DFT results

r2SCAN run on Fe2NiB (space group I-4) finished: DOS at the Fermi level = 0.60 per eV per atom
r2SCAN run on Ga₃Rh₄Mg (space group Pmmm) finished: DOS at the Fermi level = 0.18 per eV per atom
r2SCAN run on GaNiSc (space group C2/m) finished: DOS at the Fermi level = 0.61 per eV per atom
r²SCAN+U run on Mn₈La₇CaO₂₄ (space group Pm) finished: DOS at the Fermi level = 0.096 per eV per atom
r2SCAN run on Co₅TiY₄ (space group P4/mmm) finished: DOS at the Fermi level = 0.47 per eV per atom
r2SCAN run on Pd₉TaY₂ (space group P4/mmm) finished: DOS at the Fermi level = 0.13 per eV per atom
r2SCAN run on PtCaSi (space group P2₁/c) finished: DOS at the Fermi level = 0.21 per eV per atom
r2SCAN run on Ir2AuIn4 (space group R-3m) finished: DOS at the Fermi level = 0.44 per eV per atom
r2SCAN run on FeNb₄P (space group P4/mcc) finished: DOS at the Fermi level = 0.80 per eV per atom
r2SCAN run on Sn₅Ga₂In₅ (space group C2/m) finished: DOS at the Fermi level = 0.46 per eV per atom
r2SCAN run on AlMgCa (space group Pmmn) finished: DOS at the Fermi level = 0.40 per eV per atom
r2SCAN run on Sc4Pd2Pt (space group R-3m) finished: DOS at the Fermi level = 0.61 per eV per atom